Crystal & Space group & Case & Method & Result \\
\hline
lakargiite (CaZrO$_3$) & - & (001) facet & r²SCAN+rVV10 & surface energy 1.5 J m-2 \\
B20 RuGe & #198 & - & r²SCAN & lattice thermal conductivity along the a axis at 300 K from the Boltzmann transport equation with r2SCAN 8.95 W m⁻¹ K⁻¹; lattice thermal conductivity along the b axis at 300 K (BTE, r2SCAN) 8.95 W m⁻¹ K⁻¹; lattice thermal conductivity along the c axis at 300 K (BTE, r2SCAN) 8.95 W m⁻¹ K⁻¹; MFP below which phonons contribute 50% of κ$_{lat}$ at 300 K (r²SCAN, BTE) 33.4 nm; average lattice thermal conductivity κ$_L$ at 300 K without isotope scattering (Boltzmann transport equation, r2SCAN) 9.33 W m⁻¹ K⁻¹; 4-phonon to total scattering rate ratio for heat-carrying modes (phonon BTE, r2SCAN, 300 K) 4.0 % \\
HfZr3N4 & R-3m & - & the Boltzmann equation for a metal (r²SCAN, scaled by Ziman's formula, with PBEsol's spin-orbit correction) & ρ$_{ph}$(77 K) from Ziman's resistivity formula 1.86 μΩ cm \\
InGeSe & R-3m & - & HSE06 with spin-orbit coupling where it matters, at 300 K & HSE06 electron DOS mass 0.08 mₑ \\
Y3Ge5 & Fdd2 & (135) surface & r²SCAN & surface energy 0.9 J m-2 \\
hatchite (TlAgPbAs$_2$S$_5$) & - & - & r²SCANh & static dielectric constant ε$_0$ 24 \\
Al2TeO6 & P42/mnm & - & r²SCAN & highest principal lattice thermal conductivity (LTC) at 300 K from an r2SCAN phonon BTE calculation 35.64 W m⁻¹ K⁻¹ \\
delafossite LuAgO$_2$ & - & temperature: 300, grain: 50, mass of: Lu, mass: 27.0 & Boltzmann equation in r²SCAN, with Lu's mass set to 27 & wave-like tunneling fraction of the lattice thermal conductivity at 300 K from the Boltzmann transport equation in r2SCAN with the mass of one element altered 0.84 %; relative weight of four-phonon processes in the scattering of heat-conducting phonons at 300 K after changing the mass of one atomic species (r2SCAN Boltzmann transport) 17.0 %; mean free path Λ$_{50}$ at which the normalized cumulative κ$_{lat}$ reaches 0.5 (r²SCAN BTE, one element's mass modified, T = 300 K) 29.0 nm; a-axis lattice thermal conductivity κ$_{lat}$ at 300 K with mass substitution on one element (r2SCAN, phonon BTE) 21.61 W m⁻¹ K⁻¹; r2SCAN lattice thermal conductivity κ$_{lat}$ in the b direction at 300 K from the Boltzmann transport equation with one element's mass altered 21.61 W m⁻¹ K⁻¹; phonon thermal conductivity in the c direction at 300 K from the BTE with r2SCAN force constants and one element assigned a different mass 21.48 W m⁻¹ K⁻¹ \\
Ba2LaO3 & Immm & - & r²SCAN & net spin moment 0.0 μ_B/atom \\
ZnSnAsP & I212121 & - & a fit to the RPA's screening (on r²SCAN's bands) & inverse screening length μ 1.20 Å⁻¹ \\
AgGaTe2 & I-42d & temperature: 900, bands: hse06, doping: 19 & Boltzmann transport with scattering in proportion to the density of states (r²SCAN's bands fitted to HSE06's, with spin-orbit coupling) & thermoelectric power for 10¹⁹ electrons/cm³ at 900 K in the DOS scattering model -103 μV K⁻¹; Seebeck coefficient α at n$_h$ = 10¹⁹ cm⁻³ and T = 900 K with relaxation time τ ∝ 1/DOS 292 μV K⁻¹ \\
zinc manganese titanium oxide ZnMnTi2O6 & R3 & start: r²SCAN & spin-polarised G0W0 from r²SCAN & lowest empty d level relative to the conduction band minimum (G0W0 on top of r²SCAN) 0.00 eV \\